Simulation summary

r²SCAN gives the point defect $\mathrm{Re_{Mn}}$ in MnPd$_3$Al$_4$ (P4/mmm, #123) (1 in 4) a DOS near E$_F$ (about ±0.4 eV) of 0.326 states/eV per atom, a spin polarisation near the Fermi level of -9.46 %, a total spin magnetic moment of the cell of 9.751 μB and a largest local spin magnetic moment μ$_{spin}$ of 3.356 μB.
HSE gives the point defect $\mathrm{Co_{Ir}}$ in L12 NbIr$_3$ (16.7% Co) a DOS near E$_F$ (about ±0.4 eV) of 0.289 states/eV per atom.
r²SCAN predicts that the neutral point defect $\mathrm{Pt_{i}}$ in Pt$_2$AgTe$_3$ (P-3m1, #164) (36-atom cell) (remark: doubtful: the average over energy may be far from the value at the Fermi level itself, and can even change the other way) has a DOS near E$_F$ (about ±0.4 eV) of 0.272 states/eV per atom.
r²SCAN predicts that the (11-20) surface of LiNbO2 (R3m) (10.1 Å film) has an electron affinity of 2.61 eV.
GGA-PBEsol predicts that the point defect $\mathrm{Si_{Ge}}$ in copper germanium sulfide (Cu$_2$GeS$_3$) (Cmc2$_1$, #36) (1 in 6) has a ΔE$_{sub}$ of -0.78 eV.
SevenNet-l3i5 (machine-learned potential) predicts that the neutral point defect $\mathrm{v_{F}}$ in Rb$_2$SiH$_5$F (I4mm, #107) (36-atom cell, from the pure elements) has a defect formation energy of 4.95 eV.
GGA-PBEsol predicts that ordered NbW$_{0.8}$Mo$_{0.2}$ (P4/mmm, #123) has a ΔE$_f$ of -0.06 eV per atom.
r²SCAN+D4 gives the neutral point defect $\mathrm{v_{Cu}}$ in kaliochalcite (KH$_3$Cu$_2$S$_2$O$_{10}$) (36-atom cell) a total spin magnetic moment of the cell of 1 μB and a largest local spin magnetic moment μ$_{spin}$ of 0.684 μB.
GGA-PBEsol gives the (11-20) face of DyCuSi (P6$_3$/mmc, #194) (4.1 Å film) a DOS near E$_F$ (about ±0.2 eV) of 2.804 states/eV per atom, a spin polarisation near the Fermi level of -83.76 % and a largest local spin magnetic moment μ$_{spin}$ of 4.683 μB.
r²SCAN-L predicts that WMoTi4P4 (#83) has a DOS near E$_F$ (about ±0.4 eV) of 0.597 states/eV per atom and a mixing energy relative to Ti$_2$WP$_2$ and Ti$_2$MoP$_2$ in the P4/mbm structure of -0.898 meV/atom.
r²SCAN predicts that GaIn$_2$N$_3$ (Cc, #9) has an optical absorption threshold at 10 per micron of 2.263 eV, a 589 nm reflectivity of 20.26 %, a refractive index n (λ = 589 nm) of 2.553, a k at 589 nm of 0.427, a refractive index n (λ = 193 nm) of 2.284 and a k at 193 nm of 1.268.
r²SCAN predicts that the point defect $\mathrm{Y_{Sc}}$ in Sc$_2$ZnAl (P4/mmm, #123) (6.25% Y) has a DOS near E$_F$ (about ±0.4 eV) of 0.565 states/eV per atom.
MACE-MPA-0 (machine-learned potential) predicts that Ag substituting for Ni (next to 2 In, 8 Ni and 2 Ta) in TaNi6In (P4/mmm) (1 in 24) has a ΔE$_{sub}$ of 1.32 eV.
BLYP+D3 predicts that the point defect $\mathrm{Si_{P}}$ in NaInP (C2/m, #12) (1 in 12) (remark: doubtful: it includes the strain energy of another functional's geometry) has a ΔE$_{sub}$ of 1.62 eV.
r²SCAN predicts that RhAl$_6$Ge$_2$ (P31m, #157) has a lattice parameter a of 6.716 Å and a unit-cell parameter c of 3.775 Å.
r²SCAN+rVV10 predicts that the neutral point defect $\mathrm{Fe_{Pd}}$ in FeCo$_2$PdNi$_4$ (P-4m2, #115) (32-atom cell) has a DOS near E$_F$ (about ±0.4 eV) of 0.810 states/eV per atom, a spin polarisation near the Fermi level of -66.03 %, a total spin magnetic moment of the cell of 41.99 μB and a largest local spin magnetic moment μ$_{spin}$ of 3.098 μB.